Computed values

compound; space group; system; functional; remark; result
amorphous ternary oxide containing indium and zinc in a mole ratio of 2 to 1; -; "O atom (bonded to 4 In; 3.04 Å from the defect) at an O vacancy (charge +2; the missing O was bonded to 4 In; nearest metals In at 2.1 Å, In at 2.3 Å, In at 2.5 Å, In at 2.6 Å and In at 3.3 Å)"; DFT-r2SCAN; "such values missed their lab check; a learned potential made the glass"; "quadrupole coupling C_Q of ¹⁷O 2.35 MHz; field-gradient asymmetry η 0.82"
aqueous Ge(OH)₂F-OSiH₃ + H₃PO₄ reaction (Ge–O cleavage, SiGe oxide cluster model); -; 3 extra explicit H2O, [etchant] = 1 M, associative pathway; ωB97M-V/C-PCM//B3LYP-D4; this method missed its lab check; Gibbs energy of the first intermediate relative to the separated reactants (adduct, 25 °C) -21.3 kJ/mol
amorphous In-Ga oxide (In:Ga = 3:1); -; "O atom (bonded to 3 In and 1 Ga; 3.23 Å from the defect) at an O vacancy holding one H (charge +1; as H on metal; the missing O was bonded to 4 In; nearest metals In at 2.2 Å, In at 2.3 Å, In at 2.3 Å, In at 2.4 Å and In at 3.6 Å)"; LAK on r²SCAN geometries; "such values missed their lab check; a learned potential made the glass"; quadrupole coupling C_Q of ¹⁷O -1.74 MHz
Si DB (three Si back bonds) with the DB atom replaced by N near the SiO₂/Si(001) interface; -; in the silicon, 0.8 Å away from interface 2; DFT-HSE06; "one site in one model; this method missed its lab check"; isotropic Si-29 hyperfine coupling of the atom with the most spin (charge state -1) -489.8 MHz
4H-SiC; P63mc; Pd on Si's site, 4H polytype, charge -1, spin 3/2, on the hexagonal site of Si, about C3v symmetry, nucleus: C with 3 Si at 1.83 to 1.84 Å and 1 Pd at 2.09 Å, 2.09 Å from the atom with the most spin; DD-PBE0 on HSE06 geometries; -; "isotropic ¹³C hyperfine coupling a 15.6 MHz; axial ¹³C hyperfine coupling b (A∥ = a + 2b) 7.68 MHz; net spin on the atom (in its Voronoi cell) 0.289 electrons"
reaction AlH3(N(CH3)3)* → AlH2(N(CH3)3)* + H* on Rh(111) precovered with 1.3 hfac per nm²; -; 1.57 nm² cell, hfac: hexafluoroacetylacetonate; rev-vdW-DF2; -; "Al-H distance in the transition state (breaking bond) 2.20 Å; magnitude of the transition state's imaginary frequency (rigid slab) 352 cm-1; net Bader charge on the adsorbate in the transition state 1.40 e; zero-point correction to the forward barrier -0.05 eV"
SiH₂Cl₂ on Co/Si-terminated CoSi(100) with 3.2 Me-amd nm⁻² preadsorbed; -; 1.56 nm² cell, Me-amd: N,N'-dimethylacetamidinate; rev-vdW-DF2; "it may split as it lands; the layer has a lower arrangement that the search missed"; "Cl-Si bond length within the adsorbate 2.07 Å; Si-H bond length within the adsorbate 1.48 Å"
protolytic elimination of HCl from PtCl₂(CO)₂ + CH₃CH₂OH to form Pt(CH₃CH₂O)Cl(CO)₂ in the gas phase; -; -; transition-state theory with Eckart tunneling on PBE0-D3(BJ)//ωB97X-D3(BJ); the same calculation in ωB97M-V missed its lab check on rates; "log10 of the rate constant in cm³ molecule⁻¹ s⁻¹ (100 °C, high-pressure limit) -28.3; log10 of the rate constant in cm³ molecule⁻¹ s⁻¹ (200 °C, high-pressure limit) -25.5; log10 of the rate constant in cm³ molecule⁻¹ s⁻¹ (300 °C, high-pressure limit) -23.7; log10 of the rate constant in cm³ molecule⁻¹ s⁻¹ (400 °C, high-pressure limit) -22.4"
reaction Al(N(CH3)2)3* → Al(N(CH3)2)2* + N(CH3)2* on Al-terminated RuAl(100) precovered with 1.9 tmm per nm²; -; 1.61 nm² cell, tmm: trimethylenemethane; RPBE//rev-vdW-DF2; the reactant is unbound in this method, so this means little; activation barrier from the adsorbed reactant 0.62 eV
clean GaAs(111)B-2×2; -; reaction SiH4(g) → SiH3* + H* (dissociative adsorption) at two atoms of one trimer (bare As and bare As), 1.66 nm² cell; r²SCAN+rVV10; "this method missed its lab check on barriers; a lower path may exist; other bonds change too"; reverse barrier 0.49 eV
diffusion of Ru along the Rh(111)–α-Al₂O₃(0001) coincidence boundary, Al₂O₃ being Al-terminated; -; 3:1 supercell match, relative rotation 30°, with the strain (-2.2% and -2.2%) applied to Al₂O₃; DFT-r2SCAN; "this method missed its lab check; an idealized interface; not relaxed in its magnetic state; the cell's two interfaces act on each other across the thin layer"; "migration barrier of the pair of substitutional Ru and a vacancy on Rh sites (along [-101]) 2.10 eV; migration barrier of the pair of substitutional Ru and a vacancy on Rh sites (along [1-21]) 2.10 eV"
pristine Si(100) in the p(2×2) asymmetric-dimer structure; -; one impact of a neutral 25 eV C atom, 0° off normal, aimed 0.1 Å from the uppermost Si, initial line of flight 0.10 Å from top Si and 1.82 Å from Si at depth 1.4 Å, T_sub = 0 K, at the time step with the largest force on the projectile; PBEsol on r²SCAN geometries; "not checked against measurements; one trajectory, not a mean"; potential energy (relative to the slab at rest and the projectile far away) 16.62 eV
aqueous [Ba(H2O)9]²⁺; -; tricapped trigonal prismatic, singlet; ωB97M-V/SMD//B3LYP-D4 with no outer waters; -; "HOMO energy -11.929 eV; LUMO energy (may be a diffuse state) 0.195 eV; continuum solvation energy -777.5 kJ/mol; dipole moment (about the center of mass) 3.70 D"
cubic diamond (C); -; Mo_C center, off-centre Mo configuration, q = +2, n_def = 1 × 10^20 cm^-3, phonon–electron scattering omitted; HSE06 (partly with r²SCAN force constants) + T-matrix and Boltzmann transport; "the same calculation in r2SCAN missed its lab check on dopants that give free carriers; from a small supercell, whose images affect the defect strongly"; "lattice thermal conductivity at 300 K (with only the defect's mass change) 600 W/(m K); lattice thermal conductivity at 300 K (with only the defect's force-constant change) 812 W/(m K)"
amorphous InGaZnO4 with 6.9 OH per nm²; -; "band of the bend of OH bonded to Ga and In (the highest in wavenumber of 4 such; one mode per cell) at the reacting site before the step O-H* + O-AlCl2* → (O)2AlCl* + HCl (earlier: AlCl3 monomer binds at O-H and loses Cl as HCl), 1.2 nm² cell"; DFT-PBEsol; "not checked against measurements; one small patch, and a learned potential made the glass; other bonds also changed, which the equation doesn't show; rough, from few k-points"; infrared intensity (per cell, summed over both in-plane directions) 100 km/mol
O_i close to the Si(001)–HfO₂ boundary; -; 0.6 Å into the Si from interface 2, the lower (001) face of Si against HfO2, bonded to 2 Si at charge +2, bonded to 2 Si at charge 0, Fermi level at the VBM of Si, against O2 molecules; DFT-r2SCAN; "one site in one model; not checked against measurements"; "formation energy (charge +2) -4.29 eV; formation energy (charge +1) -3.55 eV; formation energy (charge 0) -4.06 eV"